Simulation summary

formula  case  theory  remark  result
(100) surface of Si$_{0.5}$Ge$_{0.5}$ whose dimers each carry OH on silicon and H on germanium, on alternate sides of the row  etch step (*Ge)2(*GeH)Si(OH) + HF(g) + HF(g) → (*Ge)2(*GeH)SiF + HF(g) + H2O(g) (HF replacing OH, with a second HF as the proton's relay), 1.22 nm² slab cell, reaction at the Si with starting bonds of 1.66 Å to O and 2.39, 2.39 and 2.46 Å to Ge, of which the 1.66 Å one is cleaved  rev-vdW-DF2//r2SCAN+rVV10  not checked against measurements; one random arrangement of the alloy  energy of co-adsorption of both molecules prior to reaction (exothermic negative) -1.16 eV; reaction energy from separated reactants to separated products -0.36 eV; E(adsorbed products) − E(separated reactants) -1.22 eV; energy required to desorb both gaseous products 0.86 eV
α-quartz SiO2(0001) with 9.7 geminal silanols per nm²  etch step (*O)SiCl3 + HCl(g) + H2O(g) → *OH + H2O(g) + SiCl4(g) (HCl breaking the last Si-O back bond, with H2O as the proton's relay; once the site has reacted with 1 HCl), 1.44 nm² cell  rev-vdW-DF2//r2SCAN+rVV10  not checked against measurements; a lower adsorbed state, with the proton already passed, may exist  energy of co-adsorption of both molecules prior to reaction (exothermic negative) -0.96 eV
amorphous HfO2 with 6.7 F per nm²  etch step *HfF5 + *O + HF(g) + H2O(g) → *HfF5-F + *O-H + H2O(g) (HF splitting its H-F bond over HfF5 and O, with H2O as the proton's relay), at a site where one Hf atom starts bonded to F at 1.89, F at 2.06, F at 2.09, F at 2.15, F at 2.16, O at 1.96 Å, 1.19 nm² cell  HSE06-D3(BJ)//r2SCAN+rVV10  not checked against measurements; one patch of a glass that a learned potential made; one site of one small amorphous model; the surface is metastable, as it has a lower form  E$_{ads}$ of both molecules together before reaction (negative if bound) -1.84 eV; reaction energy from the separated reactants to the separated products -0.41 eV; energy of reaction at the most favorable site found, from isolated reactants to desorbed products -0.72 eV; reaction energy to the adsorbed products, referenced to the separated reactants, excluding desorption -1.39 eV
β-Si3N4(0001) with 6.0 NH2 and 6.0 NH per nm²  etch step (*N)2SiF2 + HF(g) + MeOH(g) → (*N)SiF3 + *NH + CH3OH(g) (HF breaking the Si-N back bond, with MeOH as the proton's relay; once the site has reacted with 1 HF; the site also has a dative bond to *NH2), 1.50 nm² cell  HSE06-D3(BJ)//r2SCAN+rVV10  not checked against measurements; a lower adsorbed state, with the proton already passed, may exist  energy of co-adsorption of both molecules prior to reaction (exothermic negative) -1.24 eV
Si(110):H (1 H per top Si)  etch step (*Si)(*SiH)2SiF + HF(g) + NH3(g) → (*Si)(*SiH)SiF2 + *SiH2 + NH3(g) (HF breaking the Si-Si chain bond, with NH3 as the proton's relay), 1.25 nm² surface cell  rev-vdW-DF2//r2SCAN+rVV10  not checked against measurements  energy of co-adsorption of both molecules prior to reaction (exothermic negative) -0.96 eV; reaction energy from separated reactants to separated products -0.27 eV; E(adsorbed products) − E(separated reactants) -0.58 eV; desorption energy E$_{des}$ of the volatile product 0.31 eV
(2×1) Ge(100) with one hydrogen atom chemisorbed on each atom of the surface dimers  etch step (*Ge)2(*GeH)GeH + HF(g) + H2O(g) → (*Ge)2(*GeH)GeF + H2(g) + H2O(g) (HF replacing H, with H2O as the proton's relay), 1.28 nm² surface cell  r2SCAN+rVV10  not checked against measurements  energy of co-adsorption of both molecules prior to reaction (exothermic negative) -0.85 eV; reaction energy from separated reactants to separated products -0.37 eV; E(adsorbed products) − E(separated reactants) -0.88 eV; energy required to desorb both gaseous products 0.51 eV